{"compound": "TaMoN (tantalum molybdenum nitride)", "space_group": "P4/nmm", "system": "lanthanum substituting for tantalum, 1 out of 8", "method": "r²SCAN", "length of lattice vector a [Å]": 3.135, "c [Å]": 7.851, "average nearest-neighbor distance at the 5-coordinate dopant site [Å]": 2.394, "volumetric strain based on volume per atom [%]": 4.260}
{"compound": "Mg6STe3Se2", "space_group": "C2/m", "method": "HSE06", "average bond length from Se to its 6 closest atoms [Å]": 2.793, "average bond length from Te to its 6 closest atoms [Å]": 2.916}